Computed values

compound & space group & method & DOS near E$_{F}$ (about ±0.4 eV) [states/eV per atom] \\
\hline
AgMg$_{2}$GeTe$_{4}$ & I-42m, No. 121 & MVS & 0.307 \\